First-principles data

Formula & System & Method & Remark & Result \\
\hline
clean ($\bar{1}$11)-oriented monoclinic ZrO$_{2}$ surface & C atom (bonded to 3 H and In; C-In 2.19 Å) of intact adsorbed InMe3, coverage 0.75 per nm² & r²SCAN on r²SCAN+rVV10 geometries & - & Bader effective charge of carbon in the ground state -0.40 e; atoms-in-molecules (AIM) charge on C with the core vacancy present and its charge counted -1.18 e; extra electrons in the adsorbate's Bader volumes with the core hole relative to the ground state (overestimate of charge transfer) 0.13 \\
gas-phase abstraction Ir(acac)(cod) + CH3 → Ir(cyclo[CH2CH2CHCHCH2CHCHCH])(acac) + CH4 & acac: acetylacetonate, cod: 1,5-cyclooctadiene & PBE0-D3(BJ)//ωB97X-D3(BJ) & the same calculation in ωB97M-V missed its lab check on transition metals' reaction enthalpies & H(products) − H(reactants) at 298 K -59.4 kJ/mol \\
monoclinic-phase HfO$_{2}$($\bar{1}$11) without adsorbates & one impact of a neutral 50 eV Ar atom, incident at 75° from the normal, on a line that passes 0.52 Å from O at the top and 1.84 Å from Hf 0.9 Å below the top, slab at 0 K, depths below the host's highest atom, negative above it & r²SCAN molecular dynamics & one trajectory, not a mean & kinetic energy of the impinging particle at a simulation time of 112.5 fs 21.66 eV \\
low-cristobalite SiO$_{2}$(101) carrying 4.9 single (Q³) SiOH groups per 100 Å² & reaction Al-O-H* + SiMe3(NMe2) → Al-O-SiMe3* + HNMe2 (next cycle's ligand exchange; following O-H* + AlMe3 → O-AlMe2* + CH4 and then O-AlMe2* + H2O → O-AlMe(OH)* + CH4 and then O-AlMe(OH)* + H2O → O-Al(OH)2* + CH4; the grafted Al is bonded to one O and one OH of the surface), 1.63 nm² cell & HSE06-D3(BJ)//r²SCAN+rVV10 & not checked against measurements; includes a rearrangement of the surface; the starting surface has a lower form & reactant adsorption energy (negative if bound) -1.28 eV \\
a-Ga-Zn-O (cation ratio Ga:Zn = 1:5) & O atom (bonded to 4 Zn; to 5 Zn without the defect; 2.54 Å from the defect) at an O vacancy (charge +2; the missing O was bonded to 1 Ga and 2 Zn; nearest metals Ga at 2.4 Å, Zn at 2.7 Å, Zn at 2.7 Å, Zn at 2.7 Å and Zn at 2.8 Å) & r2SCAN & such values missed their lab check; a learned potential made the glass & ¹⁷O QCC (C_Q) -2.31 MHz; quadrupolar asymmetry 0.88 \\
splitting of chemisorbed CH$_{3}$C(C)CH$_{2}$ into adsorbed CH$_{3}$C(C)CH and a hydrogen adatom on Si-terminated Mo$_{5}$Si$_{3}$(110) & - & optB88-vdW//rev-vdW-DF2 & not checked against measurements & ΔE$_{r}$ (each adsorbed species calculated separately) 0.16 eV \\
non-crystalline In–Ga–Zn oxide with [In]:[Ga]:[Zn] = 4:1:1 & O atom (bonded to 1 In, 1 Ga and 1 Zn; 2.67 Å from the defect) at interstitial H (charge +1; as a hydroxyl; nearest metals In at 2.5 Å, Zn at 2.5 Å, In at 2.6 Å, In at 2.8 Å and In at 3.0 Å) & r2SCAN & such values missed their lab check; a learned potential made the glass & ¹⁷O QCC (C_Q) 4.62 MHz; quadrupolar asymmetry 0.66 \\
AlH$_{2}$(ads) → AlH(ads) + H(ads) on Al/Cu-terminated θ-CuAl$_{2}$(101) & - & RPBE//rev-vdW-DF2 & this method puts whole depositions too far uphill & ΔE$_{r}$ (each adsorbed species calculated separately) -0.23 eV \\